First-principles data

InGaSeS in R3m, rhombohedral was studied in G0W0@r2SCAN (with r2SCAN's spin-orbit coupling added), where its computed least direct gap by G0W0 with spin-orbit coupling equals 2.03 eV and its computed excess of the least direct gap over the band gap by G0W0 with spin-orbit coupling equals 0.00 eV.

Within DD-r2SCANH with spin-orbit coupling, AgRhS2 in P2_1/m, monoclinic is found to have an excess of the least direct gap over the band gap by DD-r2SCANH of 0.32 eV.